First-principles data

binary-encounter-Bethe (BEB) theory on Hartree-Fock orbitals with an ωB97M-V threshold predicts that gaseous Hf(O)H2 (name: dihydridooxohafnium) (remark: not checked against measurements; Hartree-Fock's electronic state may differ from DFT's) has a peak total electron-impact ionization cross section of 6.89 Å² and an electron energy at the peak of the ionization cross section of 72 eV. LAK on r2SCAN geometries gives an O atom (of a hydroxyl; neighbours In at 2.15 Å (which has 6 O), In at 2.19 Å (6 O), In at 2.37 Å (5 O); H at 0.971 Å; 0.97 Å from the defect) at interstitial H (charge +1; as a hydroxyl; nearest metals In at 2.6 Å, In at 2.6 Å, In at 2.7 Å, In at 2.8 Å and Zn at 3.5 Å) in amorphous In-Ga-Zn oxide (In:Ga:Zn = 5:1:6) (remark: such values missed their lab check; a learned potential made the glass; includes a lasting rearrangement of the glass) a quadrupole coupling C_Q of ¹⁷O of -7.21 MHz and a field-gradient asymmetry η of 0.22.